Q: What does r2SCAN+rVV10 give for HfCl4 adsorbed on a full inhibitor layer of benzaldehyde (bound by benzaldehyde → C7H5O* + ½ H2; 2.5 per nm²), less one molecule per cell, on bare ruthenium(0001) (1.57 nm² periodic slab model)?
A: The shortest distance from the molecule's Cl to the surface's Ru is 2.53 Å, the minimum Hf(molecule)–O(inhibitor) distance is 2.07 Å, the z(Hf, precursor) − z(top heavy atom, undisturbed layer) is 1.8 Å and the net Bader charge of the adsorbed molecule is -0.05 e.